Computed values

Within PBEsol, Ba3P2O2Se6 (P-3m1, no. 164) (under biaxial strain of -1.5% in the (0001) plane) is found to have an energy relative to the unstrained cell of 2.124 meV/atom and a mean in-plane stress, positive in tension of -0.884 GPa. Mg3Ru (P63/mmc) was studied in MACE-MPA-0 (machine-learned potential), where its formation energy equals 0.00 eV/atom.